First-principles data

Compound  Space group  Case  Method  Remark  Result
monoclinic ZnGaInO4  P2/m  O vacancy adjacent to In-site Sn, with its cations ordered, on the In site with 6 O neighbours at a mean 2.19 Å and the O site with 1 Ga + 3 In neighbours at a mean 2.15 Å, net spin 0 μB at charge +3 and 1 μB at charge +2, in a metastable form at charge +2  HISS  one charge is never the lowest (negative U); the pair isn't bound at some charges; such values missed their lab check  vertical photoionization energy (electron release from charge +2) 2.24 eV; vertical emission energy if radiative (hole capture at charge +2) 1.81 eV
Mg-doped wurtzite ZnO with Mg on 50% of cation sites  -  (0001) film at -2% biaxial strain, one quasi-random Zn24Mg24O48 cell, lowest unconstrained path found for polarization reversal in 48 formula units  DFT (LDA)  not checked against measurements  switching barrier 64.4 meV per formula unit
Cu(111) (bare) against a-Si3N4 terminated by NH2 at 4.3 per nm² and NH at 4.3 per nm²  -  initial uptake of HfCl4 after the inhibitor pivalic acid (100 Pa; a full layer wherever it stays), precursor at 10 Pa  transition-state theory on rev-vdW-DF2//r2SCAN+rVV10 (no better than guessing on published processes)  this method missed its lab check on sticking probabilities; first steps on ideal surfaces, not a film's selectivity; one patch of a glass that a learned potential made; the limits are for a further step that takes 1 s or no time; the slab has a lower form; this approach missed its lab check on selectivity; uptake on Cu(111) is rough; uptake on Si3N4 may be too low  lower limit of log10 of the uptake rate on Cu(111) over that on Si3N4 (150 °C) 29.1; lower limit of log10 of the uptake rate on Cu(111) over that on Si3N4 (250 °C) 23.8; lower limit of log10 of the uptake rate on Cu(111) over that on Si3N4 (350 °C) 20.2; upper limit of log10 of the uptake rate on Cu(111) over that on Si3N4 (150 °C) 36.4; upper limit of log10 of the uptake rate on Cu(111) over that on Si3N4 (250 °C) 30.0; upper limit of log10 of the uptake rate on Cu(111) over that on Si3N4 (350 °C) 25.6
clean tungsten (110) surface  -  Mo(CO)6 adsorbed on a full inhibitor layer of CF3COOH (bound by CF3COOH → C2OF3* + O* + ½ H2; 3.4 per nm²), 1.48 nm² cell  r2SCAN+rVV10  -  shortest distance from the molecule's C to the surface's W 2.13 Å; shortest distance from the molecule's O to the surface's W 2.06 Å; height of the precursor's Mo above the undisturbed layer's top heavy atom -0.7 Å; net Bader charge of the adsorbed molecule -1.10 e
hydroxylated (-111) surface of monoclinic HfO2 with 2.3 terminal and 2.3 bridging OH groups per nm²  -  C atom (in C2H5S; bonded to 3 H and C) of the adsorbed product of the step OH* + EtSH → SEt* + H2O, coverage 0.76 per nm²  PBEsol ΔSCF on r2SCAN+rVV10 geometries  not checked against measurements; the product may have lower forms  core-level C 1s binding-energy shift (relative to C bonded to 3 H and C in gaseous EtSH) -1.30 eV
otherwise H-terminated 4H-SiC(000-1) with bilayer steps  -  reaction H(g) + F* → HF(g) (abstraction by a radical) at a surface Si atom at a step's edge, a neighbouring Si bears H, 2.62 nm² cell  r2SCAN+rVV10  -  zero-point correction to the reaction energy (from the separated reactants to the separated products) 0.17 eV
CHC(O)CC(C)O(ads) → CC(O)CC(C)O(ads) + H(ads) on the Mo(321) surface  -  -  harmonic transition-state theory on r2SCAN+rVV10//rev-vdW-DF2  the same calculation in rev-vdW-DF2 missed its lab check on barriers  log10 of the forward rate constant in s⁻¹ (200 °C) 5.0; log10 of the forward rate constant in s⁻¹ (300 °C) 6.4; log10 of the forward rate constant in s⁻¹ (400 °C) 7.5; log10 of the backward rate constant in s⁻¹ (300 °C, per site at unit coverages) 5.3
anatase TiO2 with 3 Ga for Ti and 1 interstitial Ga in 12 formula units  -  lowest arrangement found, stress-free, space group P1, the ideal anatase cell's axes a ≤ b  DFT (LDA)  the same calculation in r2SCAN+rVV10 missed its lab check  soft-mode frequency along a 252 cm-1; soft-mode frequency along b 254 cm-1; soft-mode frequency along c 309 cm-1; soft-mode share of the ionic permittivity along a 0.19; soft-mode share of the ionic permittivity along b 0.27; soft-mode share of the ionic permittivity along c 0.19
interstitial H in amorphous In-Ga-Zn oxide (In:Ga:Zn = 2:1:3)  -  162-atom sample no. 3  HSE06 (relaxed in HSE06)  a learned potential made the glass; the activation energy is too high, to judge by measurements  long-range migration barrier from the deepest site (charge +1) 1.30 eV
the reaction H2* → 2 H* on Al/Sc-terminated Al3Sc(111) precovered with 13.8 N per nm²  -  1.16 nm² cell  optB88-vdW//rev-vdW-DF2  not checked against measurements; the surface itself rearranges; the layer rearranges into a lower form than its reference; the layer is metastable  reaction energy (each species adsorbed separately) -1.51 eV
clean TiN(100) surface  -  surface Ti atom (bonded to 5 N, and to O of the adsorbate; 0.1 Å below the adsorbate-free surface's top heavy atom) beside intact adsorbed MeOH, coverage 0.86 per nm²  RPBE ΔSCF on r2SCAN+rVV10 geometries  its lab check passed, but had no case like this  core-level Ti 2p3/2 binding-energy shift (relative to the substrate's own line) 0.12 eV
(0001) surface of β-Si3N4 terminated by NH2 (6.0 nm⁻²) and NH (6.0 nm⁻²)  -  etch step (*N)2(*NH)SiF + H2O(g) → (*N)2SiF(OH)···*NH2 (H2O adding across the Si-N back bond (to *NH); biaxially strained by +2%), 1.56 nm² cell  HSE06-D3(BJ)//r2SCAN+rVV10 with a ωB97M-V cluster correction  not checked against measurements  adsorption energy before reaction (negative if bound) -0.41 eV; reaction energy (from the separated reactants to the product) 0.59 eV
a single Ru adatom on Nb(100)  -  -  transition-state theory on PBEsol with r2SCAN+rVV10's prefactor  the same calculation in r2SCAN+rVV10 missed its lab check on barriers; the prefactor is assumed, and may be tenfold off  rate per path of exchange with a surface atom (25 °C) 1.7e-16 s⁻¹; rate per path of exchange with a surface atom (100 °C) 8.5e-11 s⁻¹; rate per path of exchange with a surface atom (250 °C) 0.00026 s⁻¹; rate per path of exchange with a surface atom (400 °C) 1.0 s⁻¹
reaction Ni(acac)2* → Ni(acac)* + acac* on Al/Ni-terminated NiAl(110) precovered with 1.8 acac per nm²  -  1.64 nm² cell, acac: acetylacetonate  r2SCAN+rVV10//rev-vdW-DF2  the same calculation in rev-vdW-DF2 missed its lab check on clean surfaces' barriers; DFT didn't follow the whole path  activation barrier from the adsorbed reactant 1.13 eV; energy of the transition state relative to the gas-phase reactant -1.04 eV
product complex of the gas-phase reaction Si(OCH3)3(CH2CH2CH3) + Si(OH)2(OSiH3)2 → Si(OCH3)2(CH2CH2CH3)(OSi(OH)(OSiH3)2) + CH3OH  -  singlet; second reactant: a molecular model of a geminal silanol; surface modeled: silica  ωB97X-D3(BJ)  -  H-O distance (bond that the reaction forms) 0.98 Å; H-O Mayer bond order (bond that the reaction forms) 0.92
methylated amorphous SiO2 with 2.8 Si-CH3/nm² and 1.4 OH/nm² (model of SiOCH)  -  benzenethiol adsorbed, 1.45 nm² cell  transition-state theory on optB88-vdW//r2SCAN+rVV10  not checked against measurements; one patch of a glass that a learned potential made; the slab may have a lower form  Arrhenius activation energy of molecular desorption (250 °C) 0.91 eV; log10 of the rate constant of molecular desorption in s⁻¹ (150 °C) 6.1; log10 of the rate constant of molecular desorption in s⁻¹ (250 °C) 8.2; log10 of the rate constant of molecular desorption in s⁻¹ (350 °C) 9.6; log10 of the rate constant of molecular desorption in s⁻¹ (450 °C) 10.6
surface reaction MoCl5* + Si* → MoCl4* + SiCl* on the Si-terminated Mo5Si3(110) surface  -  -  r2SCAN+rVV10//rev-vdW-DF2  this method puts whole depositions too far uphill; a bond is so stretched that an adsorbate may be little more than its pieces  reaction energy (each species adsorbed separately) -1.02 eV
N_Si defect in a free-standing MoSi2N4 monolayer  -  -  hybrid DFT (HSE06)  not checked against measurements  formation energy when neutral (from N2 gas and diamond-structure Si) 9.65 eV
Mg-doped wurtzite Al0.75Sc0.25N with 6.25% cation substitution and compensating N vacancies on 2.08% of N sites  -  stress-free, one quasi-random Al33Sc12Mg3N47 cell, single domain  DFT (PBEsol)  the same calculation in r2SCAN+rVV10 missed its lab check  piezoelectric constant d33 23.2 pm/V; piezoelectric constant d31 -8.2 pm/V; piezoelectric constant d15 -3.0 pm/V; piezoelectric constant d33,f of a clamped film (along c) 13.15 pm/V
aqueous reaction with reactants HOCl and SiH2(SiH3)2 and products HCl and SiH(OH)(SiH3)2  -  undissociated molecules at 1 mol/L in pure water, no explicit solvent  PBE0-D3(BJ)/SMD//B3LYP-D4  checked against only a few measurements  Gibbs energy of reaction at 25 °C -309.5 kJ/mol
gas-phase reaction HfCpCl3 + SiF(OSiH3)3 → HfCl3F + Si(OSiH3)3(cyclo[CHCHCHCHCH])  -  second reactant: a molecular model of a fluoride; surface modeled: silica  transition-state theory with Eckart tunneling on ωB97M-V//ωB97X-D3(BJ)  not checked against measurements  log10 of the reaction probability per collision (100 °C, high-pressure limit) -31.4; log10 of the reaction probability per collision (200 °C, high-pressure limit) -26.4; log10 of the reaction probability per collision (300 °C, high-pressure limit) -23.1; log10 of the reaction probability per collision (400 °C, high-pressure limit) -20.8
gas-phase ion-pair process e⁻ + AlCl2(OH) → AlCl2⁺ + OH⁻ + e⁻  -  -  r2SCAN-D4//ωB97X-D3(BJ)  not checked against measurements  thermochemical threshold energy at 0 K 11.56 eV
TaF4_ads → TaF3_ads + F_ads on aluminum-terminated Al3Ta(110)  -  -  harmonic transition-state theory on optB88-vdW//rev-vdW-DF2  the same calculation in rev-vdW-DF2 missed its lab check on barriers  log10 of the forward rate constant in s⁻¹ (200 °C) 7.3; log10 of the forward rate constant in s⁻¹ (300 °C) 8.3; log10 of the forward rate constant in s⁻¹ (400 °C) 8.9; log10 of the backward rate constant in s⁻¹ (300 °C, per site at unit coverages) 10.3
Si–N bond cleavage in the silicon nitride cluster model Si(NHSiH3)2(OH)-NHSiH3 by F⁻ with NH4⁺ in aqueous solution  -  3 further explicit waters, etchant at 1 mol/L, its parts already together, associative path  PBE0-D3(BJ)/SMD//B3LYP-D4  this method missed its lab check; the change with temperature is unreliable; a lower path may exist; ωB97M-V's Si-N barriers are far below those from measured etch rates  log10 of the Eyring rate per bond in s⁻¹ (80 °C, 1 mol/L of preassociated etchant) -1.4
polar o-phase (Pca21) Hf0.5Zr0.5O2 (100) film with 6 layers of metal ions and vacuum on both sides  -  polar axis c, Hf and Zr in alternate planes, with 2 H2O taken up on each face per 26 Å² cell  r2SCAN+rVV10  the same calculation in HSE06 missed its lab check; sensitive to the arrangement of H; the k-mesh can miss a band edge  ionisation energy (from the bulk band edge, polarization's positive face) 6.08 eV; ionisation energy (from the bulk band edge, polarization's negative face) 6.00 eV
tetragonal CdPd  P4/mmm  (101) top surface, current in that plane and perpendicular to [010], single crystal with fully diffuse surfaces  r2SCAN + a Boltzmann size-effect model  not checked against measurements; its bulk resistivity comes from a calculation that missed its lab check  square-wire resistivity at 295 K (5 nm wide) 26.7 μΩ cm; square-wire resistivity at 295 K (10 nm wide) 14.8 μΩ cm; square-wire resistivity at 295 K (20 nm wide) 8.73 μΩ cm
a-In–Ga–Zn–O with cation ratio In:Ga:Zn = 1:3:2  -  Ga atom (bonded to 4 O; 2.39 Å from the defect) at an O vacancy holding two H (charge +2; as one H on metal and a hydroxyl; the missing O was bonded to 2 Ga and 1 Zn; nearest metals Ga at 1.9 Å, Ga at 2.0 Å, Zn at 2.9 Å, Ga at 3.3 Å and Ga at 3.3 Å)  DFT (r2SCAN)  such values missed their lab check; a learned potential made the glass  quadrupole coupling C_Q of ⁷¹Ga 15.0 MHz; field-gradient asymmetry η 0.34
decomposition of adsorbed Al(CH2CHCH2)(C2H5)2 to adsorbed Al(CH2CHCH2)(C2H5) and adsorbed C2H5 on Al/Co-terminated CoAl(110)  -  -  RPBE//rev-vdW-DF2  this method puts whole depositions too far uphill; a bond is so stretched that an adsorbate may be little more than its pieces  reaction energy (each species adsorbed separately) -0.25 eV
Si28B24N54C8H10 model of amorphous SiBCN with 8 at.% hydrogen  -  reaction Si-C + HF → Si-F + H-C of one molecule with one Si-C bond, at one 1.82 Å bond picked for a low transition state, with the attacked Si bonded to 3 N and 1 C, and the leaving C to 1 B and 2 Si at angles of 106° and 133° to the bond, in the product  r2SCAN+rVV10  the glass is a bond-switching model; other bonds change too; the attacked bond doesn't fully break  distance from the attacked Si to the leaving C 1.95 Å; distance from the attacked Si to the molecule's F 1.72 Å; distance from the molecule's F to the transferred H 2.27 Å; distance from the leaving C to the transferred H 1.11 Å
a-In–Ga–Zn–O with cation ratio In:Ga:Zn = 3:1:2  -  O atom (bonded to 3 In and 1 Ga; 3.26 Å from the defect) at an O vacancy holding one H (charge +1; as H on metal; the missing O was bonded to 2 In, 1 Ga and 1 Zn; nearest metals In at 2.0 Å, In at 2.2 Å, Ga at 2.3 Å, Zn at 2.9 Å and Ga at 3.3 Å)  HSE06 on r2SCAN geometries  such values missed their lab check; a learned potential made the glass; the sign means little, as η is near 1  quadrupole coupling C_Q of ¹⁷O -3.59 MHz
sapphire (Al2O3)  -  diffusion of O-site C via O vacancies, path: the lowest for long-range travel, charge -2  DFT (r2SCAN)  a rival form or path lies close; not checked against measurements  migration barrier at a hydrostatic volume change of -1.5% 4.891 eV; migration barrier at a hydrostatic volume change of +1.5% 4.721 eV; migration barrier at -2% biaxial strain in the (001) plane 4.909 eV; migration barrier at -1% strain under uniaxial stress along [100] in the most favourable orientation 4.799 eV; migration barrier at +1% strain under uniaxial stress along [100] in the most favourable orientation 4.747 eV
(111)-oriented CoSi2 with a bare surface ending in the atomic planes Si, Co, Si  -  N atom (bonded to 2 C and Si, and to Si of the surface; one of 2 alike) of intact adsorbed SiMe2(NMe2)2, coverage 0.91 per nm²  r2SCAN ΔSCF on r2SCAN+rVV10 geometries  not checked against measurements  core-level N 1s binding-energy shift (relative to N bonded to 2 C and Si in gaseous SiMe2(NMe2)2, after adding the adsorbate-free surface's work function) 1.71 eV; initial-state part of the N 1s shift (relative to N bonded to 2 C and Si in gaseous SiMe2(NMe2)2, after adding the adsorbate-free surface's work function) 4.26 eV; final-state (screening) part of the N 1s shift (relative to N bonded to 2 C and Si in gaseous SiMe2(NMe2)2, after adding the adsorbate-free surface's work function) -2.55 eV